First-principles data

Within HSE06, a regular Si-Si bond with added F near the interface of SiO2 on Si0.75Ge0.25(001) strained to Si (1.6 Å into the Si0.75Ge0.25 from interface 1) (remark: one site in one model; not checked against measurements) is found to have an E_bind(F) referenced to F interstitial 8.4 Å deep in Si0.75Ge0.25, EF at valence-band maximum of Si0.75Ge0.25, positive for binding of 1.16 eV and a binding energy (bound if positive) versus interstitial F at a depth of 8.4 Å in Si0.75Ge0.25, Fermi energy at mid-gap of Si0.75Ge0.25 of 1.16 eV.